Computed values

ScTe2 (C2/m, no. 12), indium dopant on a scandium site (InSc), 1 in 10; DFT (PBEsol); density of states within about 0.4 eV of the Fermi level: 0.399 states/eV per atom
Al2CuPtTi2 (P-6m2, no. 187), hafnium dopant on a titanium site (HfTi), 1 in 16; MACE-MPA-0 (machine-learned potential); substitution energy: -0.05 eV
La4Ni3Sb8 (Fmm2), Cd substituting for Sb (site 3 of 3), 1 in 16; MACE-MPA-0 (machine-learned potential); substitution energy: 1.21 eV
HfZrCN (I-4m2); DFT (r2SCAN); density of states within about 0.2 eV of the Fermi level: 0.220 states/eV per atom
CuNaKAs (P21/m, no. 11), zinc dopant on a copper site (ZnCu), 1 in 8; r2SCAN+SOC (remark: doubtful: it includes the strain energy of another functional's geometry); substitution energy: 0.53 eV
PtLa (Cmcm, no. 63), neutral antisite lanthanum on the platinum sublattice (LaPt), 24-atom cell, La-rich; PET-MAD-S 1.6 (machine-learned potential); formation energy: 1.46 eV
L12 Pd3Ti (Pm-3m, no. 221), silicon dopant on a palladium site (SiPd), 1 in 24; DFT-LDA (remark: doubtful: it includes the strain energy of another functional's geometry); substitution energy: 1.36 eV
Ga2Ti6P (P-62m, no. 189), aluminum dopant on a gallium site (AlGa), 1 in 6; r2SCAN+SOC; density of states within about 0.4 eV of the Fermi level: 0.864 states/eV per atom
ZrSc5Sb6(010) surface (C2/m, no. 12), 18.4 Å film; hybrid DFT (HSE06); density of states within about 0.2 eV of the Fermi level: 0.237 states/eV per atom
Rh4Ni (I4/mmm); HSE12s; calculated band gap: 0.00 eV
Sn2Ca6O(10-11) surface (P-3m1, no. 164), 12.3 Å film; DFT (PBEsol); work function: 3.04 eV
WSrO4 (C2/c, no. 15), platinum dopant on a tungsten site (PtW), 1 in 4; AM05 (remark: doubtful: it includes the strain energy of another functional's geometry); substitution energy: 10.40 eV
PbAt2 (P63mc), sheet, 4 layers; rVV10; ionization energy: 5.74 eV
NiLa5Te2(010) surface (Pbam, no. 55), 6.3 Å film; DFT (r2SCAN); density of states within about 0.2 eV of the Fermi level: 1.204 states/eV per atom
CuAg9(101) surface (P4/m, no. 83), 10.1 Å film; hybrid DFT (HSE06); density of states within about 0.2 eV of the Fermi level: 0.229 states/eV per atom
ordered SrMgSi0.5Ge0.5 (P4mm, no. 99), neutral strontium vacancy (VSr) (next to 4 Ge, 4 Mg and 1 Si), 24-atom cell, from the pure elements; DFT (r2SCAN); formation energy: 2.70 eV
ordered AlP0.5As0.5 (R3m, no. 160), neutral antisite aluminum on the phosphorus sublattice (AlP) (site 2 of 4), 48-atom cell; PBE0 (remark: doubtful: the moment doesn't fit the electron count, so bands are partly filled on this k-mesh); calculated widest gap near the Fermi level: 0.590 eV; calculated gap between filled and empty levels: 0.000 eV; net spin moment of the cell: 1 μB; largest spin moment on one atom: 0.107 μB
CrMo2VN4 (P3m1, no. 156); hybrid DFT (HSE06) (remark: doubtful: it includes the strain energy of another functional's geometry); formation energy: -0.51 eV per atom
ordered Cd0.6Hg0.4S0.6Se0.4 (C2, no. 5); PET-MAD-S 1.6 (machine-learned potential) (remark: without LO-TO splitting); highest zone-center phonon: 272 cm⁻¹
Mg2Ge (P31m), Zn substituting for Mg (4-fold site), 1 in 18; r2SCAN+rVV10; density of states within about 0.4 eV of the Fermi level: 0.194 states/eV per atom
HfCu2Tl2S4(010) surface (C2/m, no. 12), 5.6 Å film; DFT-LDA; ionization energy: 4.73 eV
MoSrF6 (R-3, no. 148), indium dopant on a molybdenum site (InMo), 1 in 4; DFT (r2SCAN); lattice constant a: 6.192 Å; lattice constant c: 15.25 Å; mean distance from the doped site to its 6 nearest neighbours: 2.081 Å; change in volume per atom: 1.366 %
CrTlC2O6 (R-3, no. 148), neutral native chromium interstitial (Cr_i), 30-atom cell; vdW-DF-C09; net spin moment of the cell: 15 μB; largest spin moment on one atom: 4.176 μB
B20 AlPd; rev-vdW-DF2 (remark: doubtful); density of states within about 0.4 eV of the Fermi level: 0.227 states/eV per atom